formula, space group, case, functional, remark, result
SrAg2SnS3Se, P1, "V_Ag (q = 0) (site 1 of 2), vs. pure elements, 32 atoms/cell", PBEsol+D3, doubtful: it includes the strain energy of another functional's geometry, formation energy E_f 0.4 eV
Sr3In4Al2, C2/m, -, MACE-MPA-0 (machine-learned potential), -, cell volume per atom 29 A^3/atom
BaPdAg2, R-3m, "(11-20) face, 9.3 Å thick", HLE17, -, work function φ 3.6 eV
Sn3Te, P4/mmm, "(110) surface, 12.3 Å film", r2SCAN+SOC, doubtful, density of states within about 0.2 eV of the Fermi energy 0.440 states/eV per atom
BeZnI4, C2, "Te_I, 1-in-24 replacement", rVV10, doubtful: it relaxed to a cell whose proportions differ from the given one's by over 8%, ΔE_sub 1.9 eV
LiTl, Pm-3m, "(110) face, 21.7 Å thick", HISS, doubtful, density of states within about 0.2 eV of the Fermi energy 0.274 states/eV per atom
Nb2VSi2, P4/mbm, -, r2SCAN meta-GGA, -, cell volume per atom 15 A^3/atom
Mg2TiAu3, P4/mmm, "(101) face, 6.0 Å thick", TM, doubtful, density of states within about 0.2 eV of the Fermi energy 0.586 states/eV per atom; spin polarization near E_F 10.93 %
PdZn5, Cmmm, "(010) face, 5.8 Å thick", r2SCAN+SOC, -, work function φ 4.4 eV
SrCuRhSb2, P4/nmm, "(100) face, 4.5 Å thick", PET-OMAD-S (machine-learned potential), -, surface energy per unit area 0.6 J/m2
V3Cr, P4/mmm, "Nb_V (14-fold site), 1-in-24 replacement", r2SCAN+SOC, -, density of states within about 0.4 eV of the Fermi energy 1.314 states/eV per atom
ordered In0.2Ga0.2Al0.6As, Cm, "V_As (q = 0) (site 2 of 5), 30-site supercell", HSE06 hybrid DFT, "doubtful: a missing or small moment may come from starting with too little spin, or none", theoretical largest E_g near the Fermi energy 1.033 eV; M_tot per cell 0.000 μ_B; largest local magnetic moment (spin contribution) 0.000 μ_B